Calculated properties

1. hexagonal Ru7Ni3 (No. 187): WC formation energy from the elements 0.07 eV atom⁻¹
2. rhombohedral RuCo6 (No. 148): SevenNet-l3i5 (machine-learned potential) formation energy from the elements 0.08 eV atom⁻¹
3. orthorhombic Mn4Co3Ni (No. 42): BLYP (remark: doubtful: it includes the strain energy of another functional's geometry) formation energy from the elements 0.08 eV atom⁻¹
4. orthorhombic Hf2ZrCoCu2Al3 (No. 38): r²SCAN+rVV10 (remark: doubtful: it includes the strain energy of another functional's geometry) formation energy from the elements -0.49 eV atom⁻¹
5. tetragonal Zr2MoSi2 (No. 127): DFT (PBEsol) formation energy from the elements -0.87 eV atom⁻¹
6. trigonal Hg3Mg6SeS5Te3 (No. 157): r²SCAN+D3(BJ) (remark: doubtful: it includes the strain energy of another functional's geometry) formation energy from the elements -1.04 eV atom⁻¹
7. monoclinic Ti2Pt6CuAg3 (No. 8): r2SCAN meta-GGA formation energy from the elements -0.47 eV atom⁻¹
8. monoclinic In2SSe2 (No. 12), 2D sheet, 1 layer: TM (remark: doubtful: it includes the strain energy of another functional's geometry) formation energy from the elements -0.52 eV atom⁻¹